{"compound": "amorphous InGaZnO4 generated with a cooling rate of 270 K/ps", "system": "In atom (bonded to 5 O; 2.18 Å from the defect) at an O vacancy (charge +2; the missing O was bonded to 2 In and 2 Zn; nearest metals In at 2.2 Å, In at 2.4 Å, Zn at 2.7 Å, Zn at 2.9 Å and Zn at 3.1 Å)", "method": "LAK on r2SCAN geometries", "remark": "such values missed their lab check, which had only other elements; a learned potential made the glass", "C_Q(¹¹⁵In) [MHz]": 159}